formula; system; method; remark; s contribution to the local spin moment in the PAW sphere [electrons]; α minus β p-electron population in the atom's PAW sphere [electrons]; on-site d spin population (PAW sphere) [electrons]
non-crystalline InGaZnO4; "In atom (neighbours O at 2.12, 2.12, 2.13, 2.14 and 2.22 Å; nearest metal Zn at 3.12 Å; 5.06 Å from the defect) at an O vacancy holding one H (charge 0; as H on metal; the missing O was bonded to 2 In, 1 Ga and 1 Zn; nearest metals In at 1.9 Å, In at 2.1 Å, Zn at 2.2 Å, Ga at 3.3 Å and Ga at 3.4 Å)"; r2SCAN meta-GGA; "a learned potential made the glass; it may ionize in a larger cell; this form is never the stable one in HSE06"; 0.004; 0.000; 0.000